Simulation summary

unsupported 6-cation-layer Hf0.5Zr0.5O2 (001) slab cleaved from the monoclinic P21/c phase, Hf planes alternating with Zr planes, H2O coverage: 3 per 27 Å² cell on each face / r²SCAN+rVV10 (remark: not checked against measurements; some molecules are loosely bound and turn easily; sensitive to the arrangement of H) / Δd_1,2/d_bulk (cation layers counted from the higher-vacuum-level face) -1.5 % / Δd_2,3/d_bulk (cation layers counted from the higher-vacuum-level face) -1.0 % / Δd_3,4/d_bulk (cation layers counted from the higher-vacuum-level face) -0.3 % / Δd_4,5/d_bulk (cation layers counted from the higher-vacuum-level face) -0.2 % / Δd_5,6/d_bulk (cation layers counted from the higher-vacuum-level face) -0.1 %